Simulation summary

crystal	case	functional	remark	BE(F 1s) relative to the Fermi edge with single-line experimental calibration [eV]
bare Ir(111) surface	F atom (bonded to Ir of the surface; one of 2 alike) of reacted F2 (split into 2 × F (on Ir)), at a coverage of 0.98/nm²	PBEsol ΔSCF on r2SCAN+rVV10 geometries	its lab check passed, but had no case like this; other products may be lower	681.94